Simulation summary

crystal	space group	case	theory	remark	result
Ge3Si3N8	P-6	Sb_Ge, 1 in every 6 substituted	MACE-MPA-0 (machine-learned potential)	-	substitution energy 2.9 eV
NaC	I41/acd	(110) surface, 4.8 Å film	PET-OMat-S (machine-learned potential)	-	surface formation energy 0.4 J/m²
SnGeO4	Cmmm	neutral Ge vacancy, 24-atom cell, from the pure elements	PBE	-	E_f 11.0 eV
(11-20) TiRh surface	P-6m2	5.7 Å thick layer	WC	-	workfunction 4.0 eV
TiMoIr3Co3	Pm	-	PBEsol	doubtful: it includes the strain energy of another functional's geometry	ΔHf -0.4 eV atom⁻¹
Fe5Ni	Cmmm	-	SevenNet-0 (machine-learned potential)	-	ΔHf 0.0 eV atom⁻¹
Ga4Al3As7	Cm	Pb_Ga (site 3 of 4), 1 in every 12 substituted	PW91	-	calculated largest gap near EF 0.488 eV; calculated electronic gap between occupied and empty levels 0.000 eV
(10-11) rhombohedral Sb surface	-	18.0 Å thick layer	PBE	-	surface formation energy 0.3 J/m²